First-principles data

When LaFeSb₂ [Pmma] is calculated with r2SCAN meta-GGA, the magnetization M is 0.00 μ_B/atom. When Cs₃Ca₂PuO₆ [C2/m] is calculated with r2SCAN meta-GGA, the magnetization M is 0.25 μ_B/atom. We ran r2SCAN+rVV10 on Sr8As3P2 [Cmmm] and found that its magnetization M is 0.07 μ_B/atom. We ran r2SCAN meta-GGA on LaYMn₂Si₂C [Cm] and found that its magnetization M is 0.00 μ_B/atom. When Y₂FeIrSi₂ [P4̄m2] is calculated with r2SCAN meta-GGA, the magnetization M is 0.01 μ_B/atom. When Fe2Rh6Pt [C2/m] is calculated with r2SCAN meta-GGA, the magnetization M is 0.00 μ_B/atom. We ran r2SCAN meta-GGA on V₂PtN [Cmcm] and found that its magnetization M is 0.00 μ_B/atom. We ran r2SCAN meta-GGA on LaCr4N4 [I4/m] and found that its magnetization M is 0.00 μ_B/atom. When LaTiRh [P4/nmm] is calculated with r2SCAN meta-GGA, the magnetization M is 0.00 μ_B/atom. We ran r2SCAN meta-GGA on TiNbZn [Fmm2] and found that its magnetization M is 0.00 μ_B/atom. When AuSe₄S₂Cl₂ [P1̄] is calculated with r2SCAN+rVV10, the magnetization M is 0.00 μ_B/atom. We ran r2SCAN+U+rVV10 on CuMn₅Cl₁₂ [C2/m] and found that its magnetization M is 1.33 μ_B/atom. We ran r2SCAN+rVV10 on C₁₃H₁₄CuN₂O₆ [P1̄] and found that its magnetization M is 0.00 μ_B/atom. We ran r2SCAN+U on Li₂Mn₅(PO₄)₄ [P1̄] and found that its magnetization M is 0.19 μ_B/atom. When K₃Na₃MnBr₈ [R3̄m] is calculated with r2SCAN+U+rVV10, the magnetization M is 0.00 μ_B/atom. We ran r2SCAN+U on RaEu2NiO5 [Immm] and found that its magnetization M is 0.00 μ_B/atom.